Calculated properties

Task: estimate the vdW-DF2 result for trigonal As2LaZn2 (P-3m1, trigonal) (remark: doubtful: it includes the strain energy of another functional's geometry).
Answer: formation energy -0.57 eV/atom

Task: estimate the HSE06 hybrid DFT result for triclinic Cd2S3SeSn (P1, triclinic).
Answer: formation energy -0.58 eV/atom